Computed values

DFT (r2SCAN) predicts that Ir9Mn2Zn [P4/mmm, No. 123] has a formation energy of -0.14 eV atom⁻¹.
DFT (r2SCAN) predicts that Fe5V4W [P4/mmm, No. 123] has an atomic volume of 12.9 Å³ per atom.
DFT (r2SCAN) predicts that O4SbTm [P21/c, No. 14] has a first-neighbor distance r(Sb–O) of 1.94 Å and a first-neighbor distance r(Tm–O) of 2.17 Å.
DFT (r2SCAN) predicts that CuErSb2 [P4/nmm, No. 129] has a principal component of the electric field gradient at the copper site of 0.12 ×10²¹ V/m², an EFG asymmetry parameter η at the Cu site of 0.00, a Cu quadrupolar coupling magnitude of 0.623 MHz and a highest-frequency Cu NQR line of 0.312 MHz.
DFT (r2SCAN) predicts that Ir2O7Sr3 [P2/c, No. 13] has an energy above hull (E_hull) of 30 meV atom⁻¹, an E_coh of 5.32 eV atom⁻¹, a ρ of 7.94 g cm⁻³ and a heat of formation with spin-orbit effects included of -2.052 eV atom⁻¹.
DFT (r2SCAN) gives Au2BaGa2Mg [P-3m1, No. 164] a first-neighbor distance r(Au–Ga) of 2.60 Å, a first-neighbor distance r(Mg–Au) of 2.92 Å and a first-neighbor distance r(Ba–Ga) of 3.56 Å.
DFT (r2SCAN) predicts that Ca5Ga2N4 [Cmce] has a bulk modulus of 75 GPa.
r²SCAN+rVV10 predicts that triclinic H8Mo4N2O13 has a hydrostatic pressure coefficient of the energy gap of -8.5 meV/GPa, a calculated volume deformation potential of the band gap a_V of 0.29 eV, a calculated hydrostatic deformation potential of the lowest direct gap (dE/d ln V) of 0.25 eV and a K of 33.6 GPa.